At the PW91 level, a (10-10) slab of PdSe (palladium(II) selenide) (P6₃/mmc) (9.9 Å film) (remark: doubtful: it includes the strain energy of another functional's geometry) shows a surface energy γ of 0.46 J/m².